LDA run on WSTe (#186), two-dimensional crystal, 3 layers (remark: doubtful) finished: work function Φ = 3.32 eV
LDA run on (001) CoPdGe2 surface (#4), 14.6 Å film finished: work function Φ = 4.70 eV
GGA-PBE run on (11-20) TiTaNbC3 surface (#156), 6.2 Å film finished: work function Φ = 4.04 eV
LDA run on (11-20) CoCuSn2 surface (#164), 7.9 Å film finished: work function Φ = 4.71 eV
r²SCAN run on W2MoReS8, sheet finished: work function Φ = 4.09 eV
GGA-PBEsol run on (110) Mo6C5 surface (#12), 13.2 Å film finished: work function Φ = 4.03 eV
r²SCAN+SOC run on (110) HfPdBi surface (#107), 11.9 Å film finished: work function Φ = 3.94 eV
PBEsol+D3(BJ) run on (100) LiCu3 surface (#139), 3.6 Å film finished: work function Φ = 3.71 eV
GGA-PBEsol run on (11-20) Ta2W2CN3 surface (#156), 5.8 Å film finished: work function Φ = 4.61 eV
WC run on (010) Ti3CoPd2Ge3 surface (#38), 5.7 Å film finished: work function Φ = 3.77 eV
GGA-PBE run on (110) LiPd2Sn surface (#225), 9.0 Å film finished: work function Φ = 4.25 eV
GGA-PBEsol run on (11-20) MnSiSb2 surface (#156), 4.0 Å film finished: work function Φ = 4.65 eV